Relaxed structures from a DFT study of interstitial H near the interface of SiO2 on Si0.5Ge0.5(001) strained to Si

They can include metastable forms and reference structures, such as a clean host or a free molecule. Learned potentials proposed many of the starting structures, and made any amorphous part.

A periodic cell (Ge44H7O69Si89, charge +1), relaxed in r2SCAN:
209
Lattice="10.8886 0 0 0 10.8886 0 0.5626 0.159 30.5215" pbc="T T T"
O 2.868 8.164 0.133
O 8.38 2.681 0.243
Si 4.395 4.155 0.624
Si 1.694 7.094 0.581
Si 3.934 9.327 0.625
Si 1.324 1.238 0.694
Si 7.504 7.359 0.748
Si 9.141 9.113 0.74
Si 7.286 1.556 0.754
Si 9.453 3.792 0.827
Si 2.802 5.405 1.863
Ge 5.627 8.239 1.932
Ge 5.727 2.815 2.04
Si 8.319 5.507 1.982
Ge 0.144 8.247 1.956
Si 2.817 10.887 1.998
Si 8.286 10.835 2.109
Ge 0.113 2.64 2.158
Ge 4.227 1.398 3.343
Ge 4.213 6.775 3.295
Si 1.536 4.09 3.38
Ge 9.72 6.803 3.413
Si 1.498 9.568 3.425
Ge 9.631 1.279 3.549
Si 7.029 4.176 3.462
Si 6.886 9.564 3.47
Si 2.89 8.191 4.731
Si 2.897 2.774 4.767
Si 8.335 2.783 4.841
Ge 0.179 5.409 4.832
Ge 5.567 5.451 4.822
Si 8.318 8.206 4.776
Ge 0.16 10.831 4.924
Ge 5.541 10.912 4.853
Ge 1.568 1.406 6.222
Ge 6.975 1.409 6.224
Si 4.2 4.089 6.211
Si 9.675 4.09 6.245
Ge 1.579 6.828 6.191
Ge 6.989 6.843 6.21
Si 4.171 9.527 6.206
Si 9.624 9.501 6.251
Ge 5.596 2.788 7.629
Si 2.877 5.427 7.609
Si 8.318 5.435 7.61
Ge 0.164 8.187 7.614
Ge 5.599 8.237 7.622
Si 2.864 10.872 7.619
Si 8.303 10.883 7.617
Ge 0.177 2.777 7.655
Ge 4.219 1.369 9.009
Ge 9.648 1.371 9.03
Si 6.989 4.114 9.026
Ge 4.221 6.802 9.011
Ge 9.666 6.804 9.021
Si 1.53 9.537 9.02
Si 6.981 9.571 9.042
Si 1.554 4.124 9.053
Si 2.91 2.771 10.41
Si 8.31 2.776 10.425
Ge 5.626 5.447 10.444
Si 2.877 8.19 10.396
Si 8.329 8.205 10.401
Ge 11.032 10.856 10.431
Ge 11.049 5.449 10.466
Ge 5.605 10.91 10.453
Ge 1.578 1.366 11.785
Si 4.236 4.103 11.826
Si 9.627 4.119 11.828
Si 4.225 9.506 11.779
Si 9.63 9.528 11.826
Ge 6.982 1.427 11.886
Ge 7.022 6.843 11.855
Ge 1.557 6.857 11.878
Ge 11.048 2.763 13.132
Si 2.943 5.447 13.229
Ge 5.626 8.252 13.228
Si 2.893 10.814 13.162
Si 8.298 10.846 13.23
Ge 5.588 2.833 13.32
Si 8.335 5.456 13.289
Ge 10.999 8.234 13.277
Ge 9.708 1.343 14.538
Si 1.527 4.104 14.52
Ge 4.241 1.243 14.589
Ge 4.285 6.851 14.644
Si 1.544 9.572 14.639
Si 6.993 4.184 14.741
Ge 9.66 6.838 14.746
Si 6.974 9.563 14.697
Si 2.665 2.497 15.786
Si 8.382 2.722 15.935
Si 11.171 0.138 15.983
Ge 11.161 5.425 16.034
Si 2.853 8.194 15.995
Si 8.361 8.313 16.132
Ge 5.733 5.647 16.188
Ge 5.637 10.916 16.167
O 1.398 1.496 16.665
O 3.505 3.171 17.01
Si 9.99 3.776 17.239
Si 7.316 1.254 17.392
Si 1.818 6.609 17.386
Si 4.018 9.637 17.383
Si 9.553 9.921 17.429
Si 4.178 4.556 17.57
Ge 6.95 7.195 17.783
O 8.425 0.139 17.896
O 2.973 5.585 17.948
H 3.061 10.597 18.013
Si 0.701 2.325 18.05
H 9.505 4.294 18.521
O 6.776 2.13 18.655
H 1.829 2.984 18.716
O 1.071 7.254 18.675
O 10.048 9.088 18.75
O 5.015 4.151 18.886
Si 5.358 8.581 18.928
O 11.003 1.155 19.016
Si 6.344 3.45 19.489
O 9.567 6.516 19.475
Si 10.639 7.738 19.462
O 7.569 4.514 19.554
Si 8.003 6.088 19.719
O 5.962 9.847 19.798
O 4.734 7.529 20.027
Si 10.856 1.192 20.65
O 5.918 2.988 20.954
O 11.074 8.136 20.961
O 9.284 1.152 21.056
O 0.68 2.558 21.108
O 0.687 10.757 21.242
O 7.763 6.411 21.301
Si 5.632 10.367 21.31
O 4.632 0.741 21.375
O 3.276 2.947 21.481
Si 4.529 7.624 21.643
Si 4.719 2.305 21.793
O 1.573 4.915 21.887
Si 10.946 9.425 21.931
Si 1.787 3.299 22.034
O 3.001 7.22 21.967
O 7.023 10.834 21.959
O 4.905 9.141 22.087
Si 8.581 0.216 22.197
O 9.364 9.688 22.187
O 5.483 6.608 22.444
Si 6.995 6.115 22.712
Si 2.298 6.032 22.814
O 6.998 4.543 23.132
O 5.176 2.541 23.326
O 0.815 9.156 23.319
O 1.525 2.744 23.523
O 8.76 0.951 23.61
O 3.448 5.223 23.612
O 1.296 6.655 23.909
O 7.62 6.974 23.93
Si 6.208 3.515 24.124
H 1.964 3.146 24.281
Si 0.64 8.024 24.464
O 9.976 7.739 24.699
Si 8.087 1.216 25.05
O 7.211 2.575 24.967
O 5.356 4.413 25.166
Si 3.911 5.124 25.15
Si 8.559 7.225 25.226
O 7.173 10.815 25.447
O 2.76 4.185 25.807
O 4.009 6.588 25.814
O 1.311 8.523 25.827
O 8.733 5.822 26.032
O 9.308 1.445 26.08
O 7.967 8.38 26.202
O 5.438 8.83 26.199
H 2.756 10.558 26.265
Si 6.876 9.558 26.437
O 0.767 2.688 26.665
Si 4.534 7.671 26.904
Si 2.114 9.413 26.918
Si 2.046 3.566 27.118
Si 10.168 2.25 27.177
O 9.381 3.632 27.517
Si 8.983 5.209 27.512
O 3.251 8.421 27.552
O 3.131 2.627 27.856
O 5.3 4.17 27.918
O 6.913 10.171 27.941
O 5.407 6.847 28.002
O 1.087 9.965 28.043
O 1.637 4.797 28.071
O 5.403 1.471 28.247
O 10.197 6.061 28.202
O 7.612 5.378 28.343
O 10.377 1.214 28.412
Si 4.587 2.837 28.523
Si 6.024 5.468 28.591
Si 6.167 0.25 29
Si 0.601 5.553 29.049
Si 11.033 10.771 29.08
O 9.915 9.758 29.685
O 1.422 6.742 29.775
H 7.763 7.291 29.84
O 5.096 10.243 29.825
O 7.257 0.931 29.974
O 4.445 3.138 30.112
O 10.935 4.483 30.116
H 2.446 2.292 30.206
O 5.749 5.409 30.196
O 0.978 0.307 30.396

A periodic cell (Ge44H7O69Si89, charge -1), relaxed in r2SCAN:
209
Lattice="10.8886 0 0 0 10.8886 0 0.5626 0.159 30.5215" pbc="T T T"
O 2.859 8.154 0.123
O 8.37 2.669 0.241
Si 4.4 4.136 0.641
Si 1.688 7.082 0.585
Si 3.926 9.317 0.623
Si 1.32 1.238 0.705
Si 7.5 7.35 0.742
Si 9.138 9.104 0.733
Si 7.279 1.546 0.769
Si 9.443 3.781 0.828
Si 2.796 5.388 1.859
Ge 5.618 8.225 1.926
Si 8.309 5.496 1.979
Ge 0.136 8.231 1.955
Si 2.808 10.873 1.998
Ge 5.72 2.796 2.058
Si 8.28 10.818 2.108
Ge 0.1 2.63 2.163
Ge 4.205 6.759 3.292
Ge 4.215 1.377 3.353
Si 1.529 4.076 3.382
Ge 9.709 6.788 3.413
Si 1.486 9.55 3.423
Ge 9.62 1.261 3.55
Si 7.024 4.163 3.466
Si 6.877 9.547 3.468
Si 2.874 8.168 4.727
Si 2.88 2.753 4.773
Si 8.32 2.762 4.842
Ge 0.168 5.391 4.833
Ge 5.556 5.434 4.823
Si 8.302 8.186 4.777
Ge 0.146 10.808 4.921
Ge 5.531 10.889 4.858
Ge 1.549 1.379 6.223
Ge 6.96 1.39 6.228
Si 4.188 4.069 6.211
Si 9.662 4.064 6.241
Ge 1.566 6.809 6.194
Ge 6.976 6.823 6.213
Si 4.155 9.501 6.203
Si 9.608 9.479 6.252
Ge 5.577 2.765 7.633
Si 2.862 5.402 7.611
Si 8.304 5.404 7.606
Ge 0.146 8.163 7.618
Ge 5.576 8.209 7.622
Si 2.846 10.843 7.615
Si 8.285 10.86 7.62
Ge 0.151 2.743 7.653
Ge 4.193 1.344 9.002
Ge 9.624 1.343 9.04
Si 1.538 4.081 9.04
Si 6.977 4.088 9.03
Ge 4.204 6.775 9.017
Ge 9.655 6.764 9.017
Si 1.512 9.513 9.023
Si 6.951 9.549 9.039
Si 2.88 2.731 10.41
Si 8.283 2.744 10.441
Ge 5.605 5.41 10.448
Si 2.854 8.16 10.401
Si 8.305 8.171 10.375
Ge 11.017 10.835 10.436
Ge 11.04 5.397 10.454
Ge 5.572 10.893 10.45
Ge 1.558 1.338 11.809
Si 4.216 4.054 11.825
Si 9.63 4.07 11.835
Ge 7.004 6.819 11.841
Si 4.177 9.507 11.784
Si 9.603 9.484 11.796
Ge 6.933 1.404 11.899
Ge 1.545 6.796 11.863
Ge 11.024 2.709 13.178
Si 2.928 5.391 13.232
Ge 10.99 8.188 13.221
Ge 5.605 8.25 13.193
Si 2.818 10.756 13.21
Si 8.28 10.819 13.189
Si 8.317 5.417 13.262
Ge 5.505 2.769 13.359
Ge 9.73 1.193 14.54
Si 1.549 4.034 14.546
Ge 4.278 6.854 14.611
Ge 4.117 1.208 14.661
Si 6.966 4.162 14.71
Ge 9.633 6.829 14.694
Si 6.958 9.545 14.67
Si 1.382 9.553 14.656
Si 8.373 2.65 15.815
Si 2.804 8.188 15.929
Si 2.76 2.618 16.007
Ge 11.144 5.42 15.95
Si 0.35 0.186 16.078
Ge 5.876 5.808 16.143
Si 8.377 8.329 16.1
Ge 5.63 10.902 16.148
O 4.088 3.424 16.543
Si 9.924 3.776 17.093
Si 1.832 6.564 17.311
Si 3.996 9.605 17.335
Si 9.596 9.913 17.301
Si 7.348 1.237 17.353
O 2.055 2.357 17.466
Si 4.372 4.708 17.473
O 3.008 5.534 17.833
Ge 7.031 7.263 17.781
O 8.449 0.115 17.852
H 3.065 10.561 18.004
H 9.187 4.501 18.129
Si 0.712 2.745 18.294
O 6.828 2.143 18.622
O 1.118 7.19 18.637
O 10.079 9.041 18.645
O 5.077 4.209 18.844
Si 5.359 8.575 18.884
O 11.069 1.447 19.146
H 1.135 3.788 19.26
Si 10.675 7.718 19.375
Si 6.37 3.454 19.451
O 9.618 6.481 19.473
O 7.597 4.507 19.631
Si 8.047 6.084 19.694
O 5.919 9.851 19.79
O 4.745 7.516 20.002
Si 10.827 1.243 20.718
O 5.878 2.965 20.9
O 11.108 8.129 20.885
O 9.235 1.124 21.062
O 0.644 10.752 21.205
O 7.804 6.454 21.285
Si 5.599 10.348 21.3
O 4.609 0.726 21.408
O 0.574 2.508 21.474
O 3.236 2.92 21.506
Si 4.535 7.603 21.607
Si 4.7 2.301 21.767
Si 10.928 9.399 21.853
O 1.555 4.877 22.022
O 3.016 7.171 21.954
O 6.99 10.789 21.982
O 4.871 9.121 22.078
O 9.338 9.621 22.127
Si 8.558 0.151 22.171
Si 1.795 3.264 22.187
O 5.506 6.608 22.425
Si 7.027 6.134 22.671
Si 2.326 6.023 22.855
O 7.032 4.559 23.101
O 5.186 2.571 23.297
O 0.787 9.14 23.259
O 8.78 0.838 23.612
O 3.499 5.234 23.648
O 1.717 2.743 23.712
O 7.64 6.981 23.915
O 1.366 6.686 23.968
Si 6.243 3.522 24.077
H 2.216 3.192 24.401
Si 0.658 8.056 24.443
O 10.007 7.728 24.725
O 7.256 2.566 24.896
Si 8.109 1.197 25.022
O 5.421 4.405 25.166
Si 3.979 5.123 25.172
Si 8.572 7.229 25.211
O 7.168 10.834 25.482
O 4.069 6.584 25.839
O 1.327 8.626 25.785
O 2.835 4.191 25.858
O 8.726 5.827 26.027
O 9.331 1.45 26.051
O 7.977 8.387 26.189
O 5.447 8.841 26.238
H 2.821 10.596 26.331
Si 6.891 9.563 26.453
O 0.784 2.7 26.675
Si 4.549 7.675 26.932
Si 2.134 9.442 26.92
Si 2.067 3.567 27.135
Si 10.179 2.252 27.159
O 9.38 3.629 27.496
Si 8.982 5.205 27.499
O 3.24 8.408 27.547
O 3.133 2.611 27.881
O 5.293 4.17 27.926
O 5.41 6.853 28.044
O 1.096 9.974 28.045
O 6.936 10.159 27.964
O 1.649 4.797 28.084
O 5.415 1.463 28.237
O 10.199 6.051 28.19
O 7.612 5.366 28.337
O 10.373 1.211 28.392
Si 4.597 2.826 28.531
Si 6.028 5.462 28.607
Si 6.168 0.24 29.007
Si 0.595 5.544 29.052
Si 11.031 10.776 29.076
O 9.916 9.757 29.676
O 1.408 6.737 29.777
H 7.762 7.285 29.832
O 5.082 10.235 29.813
O 7.246 0.926 29.984
O 4.467 3.115 30.119
O 10.919 4.468 30.105
H 2.451 2.296 30.226
O 5.765 5.385 30.21
O 0.971 0.323 30.387

A periodic cell (Ge44H7O69Si89, net moment 1 μB), relaxed in HSE06:
209
Lattice="10.8886 0 0 0 10.8886 0 0.5626 0.159 30.5215" pbc="T T T"
O 2.876 8.155 0.144
O 8.379 2.677 0.263
Si 4.405 4.162 0.632
Si 1.703 7.085 0.593
Si 3.94 9.317 0.637
Si 1.328 1.223 0.703
Si 9.15 9.111 0.747
Si 7.287 1.551 0.767
Si 9.451 3.785 0.848
Si 7.517 7.351 0.768
Si 2.814 5.405 1.873
Ge 5.633 8.229 1.942
Ge 5.723 2.805 2.048
Si 8.319 5.498 2.002
Ge 0.147 8.235 1.962
Si 2.809 10.865 2.009
Si 8.286 10.826 2.113
Ge 0.12 2.629 2.165
Ge 4.221 1.386 3.347
Ge 4.217 6.769 3.308
Si 1.546 4.083 3.384
Ge 9.723 6.795 3.423
Si 1.496 9.549 3.437
Si 7.026 4.164 3.471
Si 6.89 9.556 3.477
Ge 9.631 1.268 3.554
Si 2.889 8.178 4.74
Si 2.897 2.765 4.773
Si 8.332 2.771 4.844
Ge 0.184 5.397 4.836
Ge 5.565 5.439 4.831
Si 8.317 8.198 4.782
Ge 0.154 10.813 4.927
Ge 5.54 10.903 4.856
Ge 1.564 1.389 6.217
Ge 6.973 1.397 6.23
Si 4.199 4.078 6.22
Si 9.674 4.076 6.242
Ge 1.58 6.815 6.201
Ge 6.989 6.831 6.213
Si 4.168 9.516 6.207
Si 9.617 9.488 6.261
Ge 0.17 2.754 7.647
Ge 5.596 2.777 7.637
Si 2.876 5.412 7.618
Si 8.319 5.418 7.606
Ge 0.159 8.172 7.621
Ge 5.593 8.223 7.619
Si 2.858 10.858 7.614
Si 8.296 10.869 7.625
Ge 4.206 1.357 9.004
Ge 9.642 1.358 9.035
Si 1.55 4.093 9.043
Si 6.998 4.101 9.031
Ge 4.219 6.794 9.016
Ge 9.662 6.78 9.023
Si 1.525 9.531 9.018
Si 6.967 9.556 9.043
Si 2.9 2.752 10.409
Si 8.311 2.76 10.438
Ge 5.628 5.433 10.44
Si 2.865 8.184 10.392
Si 8.32 8.189 10.391
Ge 11.028 10.847 10.435
Ge 5.581 10.895 10.448
Ge 11.042 5.403 10.453
Ge 1.571 1.357 11.798
Si 4.237 4.083 11.812
Ge 1.549 6.817 11.838
Si 4.189 9.512 11.789
Si 9.619 9.507 11.812
Ge 6.961 1.406 11.874
Si 9.639 4.086 11.853
Ge 7.021 6.831 11.853
Ge 11.072 2.747 13.183
Si 2.951 5.444 13.196
Ge 10.989 8.181 13.226
Ge 5.615 8.257 13.204
Si 2.856 10.805 13.198
Si 8.285 10.83 13.206
Ge 5.569 2.804 13.312
Si 8.334 5.437 13.285
Ge 9.698 1.288 14.529
Si 1.591 4.112 14.528
Ge 4.197 1.263 14.608
Ge 4.282 6.856 14.619
Si 1.471 9.515 14.613
Si 6.984 4.163 14.722
Ge 9.646 6.832 14.737
Si 6.956 9.554 14.682
Si 2.753 2.596 15.893
Si 8.379 2.694 15.895
Si 10.953 10.766 15.935
Ge 11.166 5.42 15.995
Si 2.833 8.188 15.96
Si 8.281 8.256 16.127
Ge 5.618 10.915 16.139
Ge 5.765 5.684 16.153
O 1.665 1.811 16.855
O 3.753 3.268 16.985
Si 9.977 3.768 17.175
Si 7.294 1.254 17.366
Si 1.816 6.611 17.36
Si 4.006 9.622 17.351
Si 9.419 9.829 17.396
Si 4.265 4.668 17.593
Ge 6.939 7.157 17.796
O 8.367 0.115 17.887
O 3 5.633 17.942
H 3.058 10.566 18.007
Si 0.767 2.467 18.076
H 9.382 4.403 18.347
O 6.745 2.169 18.604
O 1.052 7.266 18.634
O 9.969 9.042 18.729
H 1.66 3.34 18.869
O 5.097 4.301 18.928
Si 5.337 8.562 18.908
O 11.085 1.276 19.041
Si 10.626 7.733 19.435
Si 6.364 3.469 19.487
O 9.587 6.487 19.509
O 7.632 4.472 19.63
Si 8.027 6.057 19.729
O 5.92 9.841 19.777
O 4.715 7.537 20.035
Si 10.872 1.233 20.644
O 5.899 2.959 20.927
O 11.089 8.161 20.921
O 9.292 1.162 21.034
O 0.648 2.571 21.229
O 0.687 10.779 21.223
O 7.765 6.418 21.304
Si 5.625 10.363 21.287
O 4.62 0.729 21.387
O 3.265 2.938 21.502
Si 4.537 7.633 21.645
Si 4.711 2.294 21.781
O 1.585 4.92 21.933
Si 10.948 9.443 21.887
O 7.028 10.834 21.907
O 3.015 7.229 21.99
Si 1.793 3.305 22.088
O 4.921 9.145 22.092
Si 8.583 0.218 22.154
O 9.367 9.694 22.152
O 5.495 6.626 22.454
Si 7.004 6.124 22.708
Si 2.308 6.049 22.836
O 6.99 4.555 23.134
O 5.182 2.542 23.31
O 0.804 9.168 23.284
O 8.741 0.93 23.584
O 1.582 2.772 23.593
O 3.456 5.247 23.64
O 1.306 6.683 23.923
O 7.643 6.969 23.931
Si 6.206 3.512 24.108
H 2.031 3.199 24.327
Si 0.646 8.059 24.445
O 9.989 7.767 24.714
O 7.215 2.572 24.942
Si 8.093 1.217 25.023
O 5.354 4.387 25.17
Si 3.926 5.126 25.167
Si 8.574 7.238 25.224
O 7.184 10.826 25.462
O 2.767 4.204 25.833
O 4.046 6.583 25.834
O 1.328 8.585 25.792
O 9.323 1.465 26.038
O 8.759 5.843 26.038
O 7.969 8.39 26.197
O 5.448 8.836 26.222
H 2.788 10.588 26.303
Si 6.884 9.568 26.444
O 0.778 2.687 26.678
Si 4.545 7.674 26.919
Si 2.125 9.432 26.914
Si 2.052 3.567 27.13
Si 10.171 2.249 27.156
O 9.387 3.633 27.499
Si 8.995 5.21 27.508
O 3.248 8.419 27.539
O 3.143 2.633 27.86
O 5.316 4.17 27.928
O 6.912 10.18 27.948
O 5.408 6.849 28.023
O 1.087 9.962 28.038
O 1.635 4.781 28.096
O 10.206 6.049 28.214
O 5.401 1.474 28.273
O 7.619 5.382 28.331
O 10.359 1.194 28.377
Si 4.593 2.845 28.534
Si 6.036 5.47 28.599
Si 6.169 0.25 29.016
Si 0.602 5.543 29.068
Si 11.029 10.77 29.068
O 9.924 9.754 29.691
O 1.432 6.724 29.791
O 5.106 10.24 29.843
H 7.784 7.272 29.861
O 7.259 0.93 29.985
O 4.437 3.161 30.114
O 10.925 4.486 30.136
H 2.496 2.269 30.237
O 5.772 5.403 30.202
O 0.973 0.331 30.371
